According to DFT-PBEsol, TiIrCo₂ (P4/mmm, #123) (in the TiIrPt₂ lattice) (remark: doubtful) has a Drude plasma energy (mean over directions) of 4.414 eV, a Drude plasma energy (in the basal plane) of 4.311 eV, a Drude plasma energy (along c) of 4.614 eV, a resistivity times mean free path, ρλ (mean over directions) of 8.415 10⁻¹⁶ Ω m², a resistivity times mean free path, ρλ (in the basal plane) of 8.747 10⁻¹⁶ Ω m² and a resistivity times mean free path, ρλ (along c) of 7.823 10⁻¹⁶ Ω m².